* CoCr (No. 166): MEAM (force field) relative total energy (P4/mmm phase taken as zero) -23.42 meV atom⁻¹
* Au$_2$CoSn (No. 216): optB88-vdW (remark: doubtful: it includes the strain energy of another functional's geometry) relative total energy (P4/mmm phase taken as zero) -27.40 meV atom⁻¹
* InY$_2$Zn (No. 225): LDA (remark: doubtful: it includes the strain energy of another functional's geometry) relative total energy (P4/mmm phase taken as zero) 17.56 meV atom⁻¹
* Al$_2$LaY (No. 38): vdW-DF-cx (remark: doubtful: it includes the strain energy of another functional's geometry) relative total energy (P4/mmm phase taken as zero) 42.48 meV atom⁻¹
* AuSn (No. 221): PET-MAD-S 1.6 (machine-learned potential) (remark: doubtful) relative total energy (P4/mmm phase taken as zero) -0.01 meV atom⁻¹
* FeMoV$_6$ (No. 200): LDA (remark: doubtful: it includes the strain energy of another functional's geometry) relative total energy (P4/mmm phase taken as zero) 66.14 meV atom⁻¹
* CoNi (No. 221): LAK (remark: doubtful: it includes the strain energy of another functional's geometry) relative total energy (P4/mmm phase taken as zero) 131.3 meV atom⁻¹
* PbTh (No. 166): r2SCAN+SOC relative total energy (P4/mmm phase taken as zero) 135.7 meV atom⁻¹
* Co$_2$ErZr (No. 225): HSE06 (remark: doubtful: it includes the strain energy of another functional's geometry) relative total energy (P4/mmm phase taken as zero) 49.85 meV atom⁻¹
* In$_3$Sc$_5$ (No. 12): r2SCAN (remark: doubtful: it includes the strain energy of another functional's geometry) relative total energy (P4/mmm phase taken as zero) -51.87 meV atom⁻¹
* iron platinum (FePt) (No. 221): RPA@PBEsol (remark: not the ground state; doubtful: it includes the strain energy of another functional's geometry) relative total energy (P4/mmm phase taken as zero) 171.8 meV atom⁻¹
* Cd$_5$Cu (No. 65): SCAN+rVV10 (remark: doubtful: it includes the strain energy of another functional's geometry) relative total energy (P4/mmm phase taken as zero) 25.63 meV atom⁻¹